| Compound | Case | Functional | Result |
|---|---|---|---|
| polar orthorhombic (Pca21) Hf0.5Zr0.5O2 with Gd on 6.25% of the cation sites and compensating vacancies on 1.56% of the O sites | clamped to the polar phase's (111) plane at -3% biaxial strain, in its own lowest orientation, one quasi-random Hf15Zr15Gd2O63 cell | r²SCAN+rVV10 | effective coordination number of Gd 6.4; mean bond length of Gd 2.272 Å; effective coordination number of Hf 6.7; mean bond length of Hf 2.109 Å; effective coordination number of Zr 6.6; mean bond length of Zr 2.120 Å |
| gadolinium-doped ZrO2 in the polar Pca2_1 phase, Gd on 6.25% of cation sites with compensating V_O on 1.56% of O sites | clamped to the polar phase's (111) plane at 0% biaxial strain, in its own lowest orientation, one quasi-random Zr30Gd2O63 cell | r²SCAN+rVV10 | effective coordination number of Gd 6.9; mean bond length of Gd 2.326 Å; effective coordination number of Zr 6.6; mean bond length of Zr 2.144 Å; effective coordination number of O 3.4; mean bond length of O 2.149 Å |